DFT results

Calculations on Au3 Cd2 K1 (Cmcm, orthorhombic) with Meep, on r2SCAN yield a wire grid polarizer contrast ratio at 193 nm of 2.4 dB and a 193 nm transmittance as a wire-grid polarizer of 15 %.
With r²SCAN, we obtain for wurtz-stannite Cu₂CdSiS₄ a bulk modulus B of 80 GPa.
With r²SCAN, we obtain for Hf1 La3 Pd12 (P4/mmm, tetragonal) an atomic volume of 17.8 Å³ per atom.
Calculations on Ag2 Ba6 Ni1 (Amm2, orthorhombic) with r2SCAN+rVV10 yield a heat of formation of -0.01 eV per atom.
With r2SCAN+rVV10, we obtain for the (001) surface of La3Sb2O (Pnma) a surface energy of 0.83 J/m^2.
Calculations on Tl₃VO₄ (thallium(I) orthovanadate) (Imm2, orthorhombic) with HSE yield a theoretical electronic band gap of 3.37 eV.
With r²SCAN, we obtain for the (021) facet of Ba2 S8 Zr3 (C2/m, monoclinic) a surface energy of 0.47 J/m^2.
Calculations on O5 Y2 Zr1 (Cmcm, orthorhombic) with r²SCAN yield a bulk modulus B of 150 GPa.
With r2SCAN+U, we obtain for Hf1 O4 V1 (P2/c, monoclinic) a lowest optic-mode frequency ω_opt,min of 115 cm-1.
With r2SCAN+U, we obtain for Fe1 O6 Sr1 Te1 (C2, monoclinic) (remark: without scattering by spins) a BTE-calculated LTC along the a axis at 300 K using r2SCAN+U of 7.53 W/m-K, a b-axis lattice thermal conductivity κl at T = 300 K from Boltzmann transport theory at the r²SCAN+U level of 7.18 W/m-K, a κL along c at 300 K (r2SCAN+U, phonon BTE) of 4.18 W/m-K, a lattice thermal conductivity along the most conductive direction at 300 K (BTE, r2SCAN+U) of 7.53 W/m-K and an average κL at 300 K without isotope scattering (r2SCAN+U, phonon BTE) of 6.33 W/m-K.
Calculations on Sr(SCN)₂ (strontium thiocyanate) (C2/c, monoclinic) with GGA-PBEsol yield a heat of formation of -0.44 eV per atom.
With r²SCAN, we obtain for the (11-21) facet of Fe1 Ge1 Hf1 (P-62m, hexagonal) a surface energy of 1.85 J/m^2.
With r2SCAN+rVV10, we obtain for LiAsF6·3H2O (P63mc) a bulk modulus B of 24 GPa.
Calculations on Ca1 Co1 N1 Si1 (P4/nmm, tetragonal) with phonons alone in r2SCAN, at 300 K yield an electronic mean free path ℓ at T = 300 K from r²SCAN, with any spin–orbit coupling correction included of 11.4 nm and a ρph(300 K) of 55.10 uOhm cm.
With r²SCAN, we obtain for Al1 Co6 Fe5 (P-3m1, trigonal) a second-highest principal plasma energy divided by the highest of 1, a solar absorptivity of a planar surface of 39 %, a luminous transmittance in daylight (200 nm film) of 0.00 %, a plasmonic quality factor −ε1/ε2 at 555 nm of 0.01, a reflectivity at 555 nm of 54 % and a reflectance difference between polarizations at 555 nm of 1 points.
With HSE, we obtain for As2 Mg4 O9 (P-3c1, trigonal) a heat of formation of -2.13 eV per atom.
With r²SCAN, we obtain for the (101) facet of As1 Ga1 Sc2 (Cmcm, orthorhombic) a surface energy of 1.00 J/m^2.
With HSE, we obtain for Cr1 O6 Sc1 Te1 (P-31c, trigonal) a MFP below which phonons contribute 50% of κ_lat at 300 K (HSE06, BTE) of 50.7 nm and a 4ph share of the total scattering rate of heat-carrying phonons at 300 K (HSE06 phonon BTE) of 2.5 %.
Calculations on C2 Ta1 Zr1 (R-3m, rhombohedral) with GGA-PBEsol yield a logarithmic average phonon frequency ω_log of 32.8 meV, a London penetration depth λL in the clean limit of 40 nm, a ξ_clean of 276 nm, a superconducting gap anisotropy on the Fermi surface of 27 % and a λ × mean-squared phonon energy of 1198 meV².
With r2SCAN+rVV10, with independent particles, we obtain for Bi1 Ca1 In2 (P4/mmm, tetragonal) an imaginary part of the film's refractive index at 193 nm of 1.98 and a film refractive index at 193 nm of 0.67.
Calculations on Lu2 O5 Ti1 (Cmcm, orthorhombic) with HSE06, on the structure from r2SCAN+rVV10, of the electrons alone, at long wavelengths yield a birefringence at the HSE06 level of 0.059 and a refractive index n (HSE06) of 1.963.
Calculations on C1 Ge3 Y5 (P6₃/mcm, hexagonal) with r²SCAN yield a heat of formation of -0.86 eV per atom.
With r2SCAN+rVV10, we obtain for the (041) surface of Ca2Au3In5 (Cmc21) a surface energy of 0.97 J/m^2.
With Boltzmann equation in PET-MAD, on a structure that the potential relaxed and DFT didn't, we obtain for CuInTe₂ (copper indium telluride) (I-42d, tetragonal) (temperature: 300) an off-diagonal fraction κOD/κL at 300 K (phonon Boltzmann transport, MLFF) of 1.62 %, a four-phonon scattering fraction for heat-carrying phonons at 300 K (BTE, MLIP) of 18.9 %, a κ-weighted median phonon MFP (MLIP, BTE, 300 K) of 140.8 nm, a phonon thermal conductivity along a at 300 K from the BTE with MLIP force constants of 8.68 W/m-K, a lattice thermal conductivity κb at 300 K from BTE calculations with an ML potential of 8.68 W/m-K and a c-axis lattice thermal conductivity at 300 K from the Boltzmann transport equation with a machine-learned potential of 8.32 W/m-K. Experiment gives it a thermal conductivity of 4.9 W/(m K) (chalcopyrite, 300 K).